Simulation summary

formula  space group  theory  real dielectric function ε<sub>1</sub>(633 nm)  imaginary part of the dielectric function at 633 nm
CaPd3Ga2  P6/mmm  r2SCAN meta-GGA  -12  16
MgHfAgIn  P4mm  r2SCAN meta-GGA  -0.14  26
YPt2GaGe  P4/nmm  r2SCAN meta-GGA  -8.0  18
BaPdSn<sub>2</sub>  Cmcm  r2SCAN meta-GGA  -2.3  12
YCu<sub>3</sub>Ga<sub>2</sub>  P6<sub>3</sub>/mmc  r2SCAN meta-GGA  -7.9  14
MgPd<sub>5</sub>Au<sub>6</sub>  Cmmm  r2SCAN meta-GGA  -7.1  15
Ni2BiTe  Pbcm  r2SCAN meta-GGA  -9.8  14
ErAgSi  P-62m  r2SCAN meta-GGA  8.0  18
TaNb5Pt2  P-4m2  r2SCAN meta-GGA  -4.9  35
Ta4Nb3Pd  P4/mmm  r2SCAN meta-GGA  -8.4  20
Ag<sub>5</sub>Al<sub>2</sub>  C2/m  r2SCAN meta-GGA  -12  14
Dy3Ag4Sn4  Immm  r2SCAN meta-GGA  7.0  19
LaNiCuP<sub>2</sub>  I-4m2  r2SCAN meta-GGA  -0.01  10
MgZr2Ni9  P4/mmm  r2SCAN meta-GGA  -6.5  39
CuHfSnS<sub>3</sub>  Pmma  r²SCAN+rVV10  8.4  5.7
BaMg<sub>4</sub>In<sub>8</sub>  I4/mmm  r2SCAN meta-GGA  -19  26